Crystal; Symmetry; Case; Theory; Typical nearest-neighbour Al–Al separation [angstrom]; Typical shortest Al–Ru distance for each Al atom [angstrom]; Typical nearest-neighbour Ru–Ru separation [angstrom]
ruthenium; P63/mmc, hexagonal; randomly distributed substitutional Al on Ru sites, 12.0 defects per 100 lattice sites; GGA-PBEsol; 2.73; 2.62; 2.60